Calculations on vanadium disulfide (VS2) (P-3m1, trigonal) with rSCAN (remark: doubtful: it includes the strain energy of another functional's geometry) yield an E_form of -0.99 eV atom⁻¹.

Calculations on RuIr3Si8 (Cmmm, orthorhombic) with MACE-MPA-0 (machine-learned potential) yield an E_form of -0.45 eV atom⁻¹.

With GGA-PBE, we obtain for MnCu2 (P-3m1) an E_form of 0.22 eV atom⁻¹.

With LAK, we obtain for SnSi5C6 (Pm, monoclinic) (remark: doubtful: it includes the strain energy of another functional's geometry) an E_form of -0.03 eV atom⁻¹.